Relaxed structures from a DFT study of As on Si's site at the C core of the 90° Shockley partial in SiC (F-43m)

They can include metastable forms and reference structures, such as a clean host or a free molecule. Learned potentials proposed many of the starting structures, and made any amorphous part.

The defect in the perfect supercell (AsC288Si287, charge -1), relaxed in r2SCAN:
576
Lattice="16.0065 -15.0911 0 16.0065 15.0911 0 0 0 12.3218" pbc="T T T"
C 16.007 -13.205 0
Si 17.785 -12.577 0
C 12.449 -10.69 0.001
C 17.785 -10.69 -0.001
Si 14.228 -10.061 0
Si 19.562 -10.063 0
C 8.892 -8.175 0.001
C 14.228 -8.175 0
C 19.562 -8.175 -0.001
Si 10.671 -7.546 0
Si 16.005 -7.546 -0.001
Si 21.337 -7.55 0.002
C 10.671 -5.66 0
C 16.006 -5.66 -0.001
Si 7.115 -5.032 0
Si 12.449 -5.032 -0.001
Si 17.782 -5.031 -0.001
Si 23.099 -5.023 0.023
C 7.114 -3.145 0
C 12.449 -3.145 -0.001
C 17.784 -3.145 -0.001
C 23.118 -3.143 0.001
C 28.458 -3.144 0.002
Si 3.559 -2.516 0.001
Si 8.893 -2.517 0
Si 14.227 -2.517 -0.001
Si 19.559 -2.514 0
Si 24.884 -2.498 0.024
C 3.558 -0.63 0
C 8.893 -0.63 -0.001
C 14.228 -0.63 -0.001
C 19.562 -0.629 0
C 24.898 -0.625 0.001
C 30.235 -0.629 0.001
Si 0.003 0.001 0.001
Si 5.336 -0.002 0
Si 10.671 -0.003 -0.001
Si 16.006 -0.001 -0.001
Si 21.339 0.002 0.001
Si 26.679 0.004 0.004
C 5.335 1.885 -0.001
C 10.671 1.885 -0.001
C 16.006 1.885 0
C 21.341 1.886 0.001
C 26.677 1.886 0.001
Si 7.114 2.511 -0.001
Si 12.45 2.511 -0.001
Si 17.785 2.514 0
Si 23.119 2.517 0.001
Si 28.457 2.516 0.001
C 7.114 4.4 -0.001
C 12.451 4.399 0
C 17.785 4.401 0
C 23.12 4.401 0.001
Si 8.892 5.02 0
Si 14.23 5.027 0
Si 19.564 5.03 0.001
Si 24.899 5.03 0.001
C 8.892 6.914 -0.001
C 14.229 6.915 0
C 19.564 6.916 0.001
Si 10.675 7.512 0.005
Si 16.01 7.544 0.001
Si 21.343 7.545 0.001
C 10.692 9.417 0.034
C 16.008 9.431 0.001
C 21.343 9.431 0.001
Si 12.482 10.067 0.006
Si 17.789 10.06 0.001
C 17.786 11.946 0.001
Si 14.237 12.579 0.002
Si 15.118 -12.576 1.541
C 15.117 -10.69 1.54
C 20.453 -10.69 1.539
Si 11.56 -10.061 1.541
Si 16.895 -10.062 1.54
C 11.56 -8.175 1.54
C 16.895 -8.175 1.539
C 22.231 -8.175 1.539
Si 8.003 -7.546 1.541
Si 13.338 -7.546 1.54
Si 18.672 -7.547 1.54
C 8.003 -5.66 1.54
C 13.338 -5.66 1.54
C 18.672 -5.66 1.539
C 24.009 -5.66 1.54
Si 9.782 -5.032 1.54
Si 15.116 -5.031 1.539
Si 20.446 -5.03 1.543
C 4.447 -3.145 1.541
C 9.782 -3.145 1.54
C 15.117 -3.145 1.539
C 20.451 -3.144 1.54
C 25.788 -3.144 1.542
Si 6.226 -2.516 1.54
Si 11.56 -2.517 1.54
Si 16.894 -2.516 1.539
Si 22.224 -2.511 1.546
Si 27.57 -2.511 1.546
C 0.89 -0.629 1.541
C 6.225 -0.63 1.54
C 11.56 -0.63 1.539
C 16.895 -0.63 1.54
C 22.23 -0.628 1.541
C 27.567 -0.629 1.542
Si 2.669 -0.001 1.541
Si 8.004 -0.002 1.54
Si 13.339 -0.002 1.54
Si 18.672 0 1.54
Si 24.006 0.005 1.545
Si 29.347 0.002 1.542
C 2.668 1.886 1.54
C 8.003 1.885 1.539
C 13.339 1.885 1.54
C 18.674 1.886 1.54
C 24.009 1.887 1.541
C 29.345 1.886 1.541
Si 4.446 2.513 1.54
Si 9.782 2.511 1.54
Si 15.118 2.513 1.54
Si 20.452 2.516 1.541
Si 25.788 2.517 1.542
C 9.782 4.4 1.54
C 15.118 4.4 1.54
C 20.453 4.401 1.541
C 25.788 4.401 1.541
Si 6.223 5.027 1.54
Si 11.562 5.022 1.541
Si 16.897 5.029 1.541
Si 22.231 5.03 1.541
C 11.563 6.914 1.543
C 16.896 6.916 1.541
C 22.231 6.916 1.541
Si 8 7.54 1.543
Si 13.344 7.541 1.542
Si 18.676 7.545 1.541
C 13.342 9.429 1.544
C 18.675 9.431 1.541
Si 15.125 10.061 1.543
Si 20.455 10.06 1.541
C 15.119 11.946 1.542
Si 16.9 12.576 1.542
Si 25.778 -5.023 1.569
C 16.007 -13.206 3.081
Si 17.785 -12.577 3.08
C 12.449 -10.69 3.081
C 17.785 -10.69 3.08
Si 14.228 -10.061 3.081
Si 19.562 -10.062 3.08
C 8.892 -8.175 3.081
C 14.228 -8.175 3.08
C 19.563 -8.175 3.079
Si 10.671 -7.546 3.081
Si 16.005 -7.547 3.08
Si 21.339 -7.547 3.08
C 10.671 -5.66 3.08
C 16.006 -5.66 3.079
C 21.34 -5.66 3.079
Si 7.115 -5.031 3.081
Si 12.449 -5.032 3.08
Si 17.782 -5.031 3.08
Si 23.114 -5.029 3.085
C 7.114 -3.145 3.08
C 12.449 -3.145 3.08
C 17.784 -3.145 3.079
C 23.119 -3.144 3.081
C 28.457 -3.145 3.082
Si 3.559 -2.516 3.081
Si 8.893 -2.517 3.08
Si 14.227 -2.517 3.08
Si 19.56 -2.514 3.081
Si 24.895 -2.511 3.087
C 3.558 -0.63 3.081
C 8.893 -0.63 3.08
C 14.228 -0.63 3.08
C 19.562 -0.629 3.08
C 24.898 -0.628 3.082
C 30.235 -0.63 3.081
Si 0.002 0 3.081
Si 5.336 -0.001 3.08
Si 10.671 -0.003 3.08
Si 16.006 -0.001 3.08
Si 21.339 0.002 3.082
Si 26.677 0.002 3.083
C 5.336 1.885 3.08
C 10.671 1.885 3.08
C 16.006 1.885 3.08
C 21.341 1.886 3.081
C 26.677 1.886 3.082
Si 7.114 2.512 3.08
Si 12.45 2.512 3.08
Si 17.785 2.515 3.08
Si 23.119 2.517 3.082
Si 28.456 2.516 3.082
C 7.114 4.401 3.079
C 12.451 4.4 3.08
C 17.785 4.401 3.081
C 23.12 4.401 3.081
Si 8.892 5.026 3.08
Si 14.23 5.027 3.081
Si 19.564 5.03 3.081
Si 24.899 5.03 3.081
C 8.893 6.915 3.08
C 14.229 6.915 3.081
C 19.564 6.916 3.081
Si 10.67 7.54 3.083
Si 16.009 7.544 3.081
Si 21.343 7.545 3.081
C 10.674 9.429 3.083
C 16.008 9.431 3.082
C 21.343 9.431 3.081
Si 12.454 10.062 3.084
Si 17.788 10.06 3.082
C 17.786 11.946 3.081
Si 14.231 12.577 3.082
Si 15.118 -12.576 4.621
C 15.117 -10.69 4.621
C 20.453 -10.69 4.62
Si 11.56 -10.061 4.621
Si 16.895 -10.062 4.62
C 11.56 -8.175 4.621
C 16.895 -8.175 4.62
C 22.231 -8.175 4.619
Si 8.003 -7.546 4.621
Si 13.338 -7.546 4.62
Si 18.672 -7.547 4.62
C 8.003 -5.66 4.621
C 13.338 -5.66 4.62
C 18.673 -5.66 4.619
C 24.01 -5.66 4.62
Si 9.782 -5.032 4.621
Si 15.116 -5.031 4.62
Si 20.448 -5.03 4.62
Si 25.786 -5.03 4.621
C 4.447 -3.145 4.621
C 9.782 -3.145 4.62
C 15.117 -3.145 4.62
C 20.451 -3.144 4.62
C 25.789 -3.145 4.621
Si 6.226 -2.516 4.621
Si 11.56 -2.517 4.62
Si 16.893 -2.516 4.62
Si 22.226 -2.513 4.621
Si 27.568 -2.513 4.622
C 0.89 -0.63 4.621
C 6.225 -0.63 4.62
C 11.56 -0.63 4.62
C 16.895 -0.63 4.62
C 22.23 -0.629 4.621
C 27.567 -0.629 4.622
Si 2.669 -0.001 4.621
Si 8.004 -0.002 4.62
Si 13.339 -0.002 4.62
Si 18.672 0 4.62
Si 24.007 0.003 4.622
Si 29.346 0.001 4.622
C 2.668 1.886 4.62
C 8.003 1.885 4.62
C 13.339 1.885 4.62
C 18.674 1.886 4.621
C 24.009 1.886 4.622
C 29.345 1.886 4.622
Si 4.446 2.514 4.62
Si 9.782 2.512 4.62
Si 15.118 2.513 4.62
Si 20.451 2.516 4.621
Si 25.788 2.516 4.622
C 9.782 4.4 4.62
C 15.118 4.4 4.62
C 20.453 4.401 4.621
C 25.788 4.401 4.622
Si 6.223 5.028 4.62
Si 11.561 5.026 4.62
Si 16.897 5.029 4.621
Si 22.231 5.03 4.622
C 11.561 6.915 4.62
C 16.897 6.916 4.621
C 22.231 6.916 4.622
Si 8.001 7.543 4.62
Si 13.341 7.543 4.621
Si 18.676 7.545 4.622
C 13.34 9.43 4.621
C 18.675 9.431 4.622
Si 15.121 10.06 4.622
Si 20.454 10.06 4.621
C 15.118 11.946 4.622
Si 16.898 12.576 4.622
C 16.007 -13.206 6.161
Si 17.785 -12.577 6.161
C 12.449 -10.691 6.161
C 17.785 -10.69 6.16
Si 14.228 -10.061 6.161
Si 19.562 -10.062 6.16
C 8.892 -8.175 6.161
C 14.227 -8.175 6.16
C 19.563 -8.175 6.16
Si 10.671 -7.546 6.161
Si 16.005 -7.546 6.16
Si 21.339 -7.547 6.158
C 10.671 -5.66 6.161
C 16.005 -5.66 6.16
C 21.34 -5.66 6.159
Si 7.115 -5.031 6.161
Si 12.449 -5.032 6.16
Si 17.782 -5.031 6.159
Si 23.114 -5.029 6.155
C 7.114 -3.145 6.161
C 12.449 -3.145 6.16
C 17.784 -3.145 6.16
C 23.119 -3.144 6.16
C 28.457 -3.145 6.162
Si 3.559 -2.516 6.161
Si 8.893 -2.517 6.16
Si 14.227 -2.517 6.16
Si 19.559 -2.514 6.159
Si 24.895 -2.511 6.156
C 3.558 -0.63 6.161
C 8.893 -0.63 6.16
C 14.228 -0.63 6.16
C 19.562 -0.629 6.161
C 24.898 -0.629 6.162
C 30.235 -0.63 6.162
Si 0.002 0 6.161
Si 5.336 -0.001 6.161
Si 10.671 -0.003 6.16
Si 16.006 -0.001 6.16
Si 21.339 0.002 6.16
Si 26.677 0.002 6.161
C 5.336 1.885 6.16
C 10.671 1.885 6.16
C 16.006 1.885 6.16
C 21.341 1.886 6.161
C 26.677 1.886 6.162
Si 7.114 2.512 6.16
Si 12.45 2.511 6.16
Si 17.785 2.514 6.161
Si 23.119 2.516 6.161
Si 28.456 2.515 6.161
C 7.114 4.4 6.16
C 12.451 4.399 6.16
C 17.785 4.401 6.161
C 23.12 4.401 6.162
Si 8.892 5.026 6.159
Si 14.23 5.027 6.16
Si 19.564 5.03 6.162
Si 24.899 5.03 6.162
C 8.892 6.915 6.16
C 14.229 6.915 6.16
C 19.564 6.916 6.162
Si 10.67 7.54 6.157
Si 16.009 7.544 6.161
Si 21.343 7.545 6.162
C 10.674 9.429 6.159
C 16.008 9.43 6.161
C 21.343 9.431 6.161
Si 12.453 10.062 6.159
Si 17.788 10.06 6.161
C 17.786 11.946 6.161
Si 14.231 12.577 6.161
Si 15.118 -12.576 7.701
C 15.117 -10.691 7.701
C 20.452 -10.691 7.7
Si 11.56 -10.061 7.702
Si 16.895 -10.062 7.7
C 11.56 -8.175 7.701
C 16.895 -8.175 7.7
C 22.231 -8.176 7.7
Si 8.004 -7.546 7.702
Si 13.338 -7.546 7.701
Si 18.672 -7.547 7.699
C 8.003 -5.66 7.701
C 13.338 -5.66 7.7
C 18.672 -5.66 7.7
C 24.008 -5.661 7.699
Si 9.782 -5.032 7.701
Si 15.116 -5.031 7.7
Si 20.446 -5.03 7.696
Si 25.777 -5.024 7.673
C 4.447 -3.145 7.702
C 9.782 -3.145 7.701
C 15.117 -3.145 7.7
C 20.451 -3.144 7.7
C 25.788 -3.144 7.701
Si 6.226 -2.517 7.701
Si 11.56 -2.517 7.7
Si 16.894 -2.516 7.7
Si 22.224 -2.511 7.696
Si 27.57 -2.512 7.698
C 0.89 -0.63 7.702
C 6.225 -0.63 7.701
C 11.56 -0.63 7.7
C 16.895 -0.63 7.7
C 22.23 -0.628 7.701
C 27.567 -0.63 7.702
Si 2.669 -0.001 7.701
Si 8.004 -0.003 7.7
Si 13.339 -0.002 7.7
Si 18.672 0 7.701
Si 24.006 0.005 7.699
Si 29.347 0.001 7.701
C 2.668 1.886 7.701
C 8.003 1.885 7.7
C 13.339 1.885 7.7
C 18.674 1.886 7.701
C 24.009 1.887 7.702
C 29.345 1.886 7.702
Si 4.446 2.513 7.7
Si 9.782 2.51 7.7
Si 15.118 2.513 7.701
Si 20.451 2.515 7.702
Si 25.788 2.516 7.702
C 9.782 4.399 7.699
C 15.118 4.4 7.701
C 20.453 4.401 7.702
C 25.788 4.401 7.702
Si 6.223 5.027 7.699
Si 11.562 5.022 7.699
Si 16.897 5.029 7.701
Si 22.231 5.03 7.702
C 11.563 6.914 7.697
C 16.896 6.915 7.702
C 22.231 6.916 7.702
Si 8 7.54 7.696
Si 13.344 7.54 7.7
Si 18.676 7.544 7.702
C 13.341 9.429 7.698
C 18.675 9.431 7.702
Si 15.125 10.06 7.7
Si 20.454 10.06 7.702
C 15.118 11.946 7.702
Si 16.899 12.576 7.702
C 16.007 -13.205 9.242
Si 17.785 -12.577 9.241
C 12.449 -10.691 9.242
C 17.785 -10.69 9.241
Si 14.228 -10.061 9.241
Si 19.562 -10.063 9.24
C 8.892 -8.176 9.242
C 14.228 -8.175 9.241
C 19.562 -8.175 9.24
Si 10.671 -7.546 9.242
Si 16.005 -7.547 9.241
Si 21.337 -7.55 9.237
C 10.671 -5.66 9.241
C 16.006 -5.66 9.24
C 21.337 -5.661 9.24
Si 7.115 -5.032 9.242
Si 12.449 -5.032 9.241
Si 17.782 -5.031 9.24
Si 23.098 -5.023 9.217
C 7.114 -3.145 9.241
C 12.449 -3.145 9.241
C 17.784 -3.145 9.24
C 23.118 -3.144 9.241
C 28.457 -3.145 9.242
Si 3.559 -2.516 9.242
Si 8.893 -2.517 9.241
Si 14.227 -2.517 9.241
Si 19.559 -2.514 9.24
Si 24.884 -2.499 9.219
C 3.558 -0.63 9.242
C 8.893 -0.63 9.241
C 14.228 -0.63 9.241
C 19.562 -0.629 9.241
C 24.899 -0.626 9.243
C 30.235 -0.629 9.242
Si 0.003 0.001 9.242
Si 5.336 -0.002 9.241
Si 10.671 -0.003 9.24
Si 16.006 -0.001 9.241
Si 21.339 0.002 9.241
Si 26.679 0.004 9.24
C 5.335 1.885 9.241
C 10.671 1.884 9.24
C 16.006 1.885 9.241
C 21.341 1.886 9.242
C 26.677 1.886 9.242
Si 7.114 2.511 9.24
Si 12.45 2.51 9.24
Si 17.785 2.514 9.241
Si 23.119 2.516 9.242
Si 28.456 2.516 9.242
C 7.113 4.4 9.24
C 12.45 4.399 9.24
C 17.785 4.401 9.242
C 23.12 4.401 9.242
Si 8.892 5.019 9.239
Si 14.23 5.026 9.241
Si 19.564 5.03 9.242
Si 24.899 5.03 9.242
C 8.892 6.914 9.239
C 14.229 6.915 9.241
C 19.564 6.916 9.242
Si 10.675 7.511 9.236
Si 16.01 7.543 9.242
Si 21.343 7.545 9.242
C 10.691 9.416 9.208
C 16.008 9.431 9.242
C 21.343 9.431 9.242
Si 12.481 10.067 9.237
Si 17.789 10.06 9.242
C 17.786 11.946 9.242
Si 14.237 12.579 9.241
Si 15.118 -12.576 10.782
C 15.117 -10.69 10.782
C 20.452 -10.691 10.78
Si 11.56 -10.061 10.782
Si 16.895 -10.062 10.781
C 11.56 -8.175 10.782
C 16.895 -8.175 10.781
C 22.227 -8.176 10.78
Si 8.003 -7.546 10.782
Si 13.338 -7.546 10.781
Si 18.672 -7.547 10.78
C 8.003 -5.66 10.782
C 13.338 -5.66 10.781
C 18.673 -5.66 10.78
C 23.97 -5.673 10.78
Si 9.782 -5.032 10.781
Si 15.116 -5.031 10.781
Si 20.446 -5.029 10.78
As 25.788 -5.031 10.782
C 4.447 -3.145 10.782
C 9.782 -3.145 10.781
C 15.117 -3.145 10.781
C 20.451 -3.144 10.781
C 25.788 -3.104 10.783
Si 6.226 -2.517 10.782
Si 11.56 -2.517 10.781
Si 16.894 -2.516 10.781
Si 22.224 -2.511 10.781
Si 27.595 -2.499 10.783
C 0.89 -0.629 10.782
C 6.225 -0.63 10.781
C 11.56 -0.63 10.781
C 16.895 -0.63 10.781
C 22.23 -0.629 10.782
C 27.566 -0.626 10.783
Si 2.669 -0.001 10.782
Si 8.004 -0.003 10.781
Si 13.339 -0.003 10.781
Si 18.672 0 10.781
Si 24.005 0.004 10.783
Si 29.35 0.004 10.783
C 2.668 1.886 10.781
C 8.003 1.885 10.781
C 13.339 1.885 10.781
C 18.674 1.886 10.782
C 24.009 1.886 10.783
C 29.345 1.886 10.783
Si 4.446 2.513 10.781
Si 9.782 2.509 10.781
Si 15.118 2.513 10.781
Si 20.451 2.515 10.782
Si 25.788 2.516 10.783
C 9.782 4.399 10.78
C 15.118 4.4 10.781
C 20.453 4.401 10.782
C 25.788 4.4 10.783
Si 6.222 5.023 10.78
Si 11.562 5.019 10.781
Si 16.897 5.029 10.782
Si 22.231 5.03 10.783
C 11.562 6.914 10.781
C 16.896 6.916 10.782
C 22.231 6.916 10.782
Si 7.996 7.513 10.78
Si 13.345 7.54 10.782
Si 18.676 7.544 10.782
C 13.341 9.43 10.782
C 18.675 9.431 10.782
Si 15.128 10.061 10.783
Si 20.455 10.06 10.782
C 15.119 11.947 10.783
Si 16.901 12.576 10.782
C 21.338 -5.661 12.32
